Simulation summary

Rb2ScSi4O10F (I4/m, tetragonal) by r2SCAN meta-GGA → optical permittivity ε_opt 2.50, lattice contribution to the static dielectric constant 3.70, refractive index 1.58, Δn 0.028, sub-bandgap reflectance 0.051, high-frequency polarizability α∞ 21.2 Å³ per formula unit
Ga2TeSeS (Cc, monoclinic) by r2SCAN and r2SCAN+rVV10 → n for E ∥ (θ = 63° from z, φ = 0° from x) 2.572, refractive index for polarisation parallel to the b-axis 2.606, n for E ∥ (θ = 27° from z, φ = 180° from x) 2.714
CdI2-type vanadium diiodide, at 600 K by r2SCAN+U+rVV10 → frequency below which phonons contribute 50% of κL in 100 nm grains 52 cm-1, frequency below which phonons contribute 90% of κL in 100 nm grains 78 cm-1
Pb2Te3 (C2/c, monoclinic) by r2SCAN+SOC (remark: The undoped crystal's own electrons and holes change the coefficient by 10 μV/K or more up to 10¹⁸ per cm³ at 300 K, up to 10¹⁹ at 600 K and up to 10²⁰ at 900 K, and the second set's often at heavier doping and lower temperature too. Those values hang on the gap, and on giving electrons and holes the same relaxation time. r2SCAN usually makes a gap too narrow. HSE06 gives these bands a gap of 0.42 eV) → undoped electrical conductivity normalised by relaxation time τ (third principal axis, 300 K) 0.0078 ×10¹⁸ per Ω m s, undoped electrical conductivity normalised by relaxation time τ (third principal axis, 600 K) 0.41 ×10¹⁸ per Ω m s, undoped electrical conductivity normalised by relaxation time τ (third principal axis, 900 K) 1.9 ×10¹⁸ per Ω m s